Simulation summary

r2SCAN+rVV10//rev-vdW-DF2 run on reaction Mo((CH3)3CN)2(N(CH3)2)2* + O* → Mo(CH3C(CH2)(CH3)N)((CH3)3CN)(N(CH3)2)2* + OH* on Mo(321) (remark: the same calculation in rev-vdW-DF2 missed its lab check) finished: barrier height from the separately adsorbed reactants = 1.79 eV
optB88-vdW//rev-vdW-DF2 run on Ru(CH2CHCH2)2 + O → Ru(CH2CHCH2)(CH2CHCH) + OH reaction with all species adsorbed on Ru(0001) (remark: the same calculation in rev-vdW-DF2 missed its lab check; a lower path, on which other bonds change too, may exist; the barrier may be far too high, as the path may not begin at the reactant's lowest pose) finished: barrier height from the separately adsorbed reactants = 1.65 eV